First-principles data

At the DFT-r2SCAN level, Si diffusion by exchange with a vacancy in divanadium nitride (#162) (substituting for V, as a complex with a vacant V site) shows a net atomic charge of Si from Bader analysis, lowest-energy state of 0.37 e, a local magnetic moment on Si in the most stable configuration of 0 μB, a relaxation volume in the lowest-energy state of -0.7 Å³ and a minimum Si-N distance in the ground state of 1.80 Å.

At the r²SCAN on r²SCAN+rVV10 geometries level, a Si atom (in H8NSi3; bonded to 3 H and N; one of 2 alike) of reacted trisilylamine (split into ClH8NSi3 (with Cl from the slab, with no bond to the surface) and H (on Ge)) on chlorine-passivated Si<sub>0.5</sub>Ge<sub>0.5</sub>(100)-2×1 surface (one Cl on each dimer atom) (surface coverage 0.82 nm⁻²) (remark: one random arrangement of the alloy; other products may be lower) shows a ground-state Bader charge of Si of 2.74 e, a q<sub>Bader</sub>(Si) with the core hole (hole charge included) of 2.02 e and a screening electrons gained by the adsorbate with the core hole (Bader count, which overstates charge transfer) of 0.07.

At the r²SCAN on r²SCAN+rVV10 geometries level, a Si atom (bonded to 3 Cl and Si) of intact adsorbed Si2Cl6 on amorphous HfO<sub>2</sub> surface at a coverage of 6.7 OH per nm² (surface coverage 0.84 nm⁻²) (remark: one small patch, and a learned potential made the glass; at best metastable, as a reacted form is lower) shows a ground-state Bader charge of Si of 1.91 e, a q<sub>Bader</sub>(Si) with the core hole (hole charge included) of 1.37 e and a screening electrons gained by the adsorbate with the core hole (Bader count, which overstates charge transfer) of 0.13.

At the r²SCAN on r²SCAN+rVV10 geometries level, a Si atom (in C6H18Cl2GeSbSi2; bonded to 3 C and Sb; one of 2 alike) of the adsorbed product of the step O-GeCl3* + Sb(SiMe3)3 → O-GeCl2(Sb(SiMe3)2)* + SiMe3Cl (earlier: GeCl4 binds at O-H and loses Cl as HCl) on α-cristobalite SiO2(101) with 4.9 single silanols per nm² (coverage 0.61 per nm²) (remark: the product may have lower forms) shows a ground-state Bader charge of Si of 2.27 e.